Q: What does LC-ωPBE-D3(BJ)/SMD//B3LYP-D4 give for H₃PO₄-promoted Si–N hydrolysis of the silicon nitride model cluster Si(NHSiH₃)F₂-NHSiH₃ in water (extra explicit waters: 3, etchant: 1 M, mechanism: associative, path: alternative to the lowest found) (remark: this method missed its lab check; ωB97M-V's Si-N barriers are far below those from measured etch rates)?
A: The maximum Gibbs energy rise from the reactants or any minimum to a later transition state at 25 °C is 69.3 kJ mol⁻¹.

Task: estimate the r²SCAN result for the V_Si–V_O complex in α-quartz SiO₂ (spin-polarized, total moment 1 μB at charge state -1 and 0 μB at charge state -2) (remark: it has rearranged away from the named sites; such values missed their lab check).
Answer: PL FWHM (0 K, electron capture, initial charge -1) 0.67 eV and full width at half maximum of the emission band at 0 K for hole capture at charge -2 0.55 eV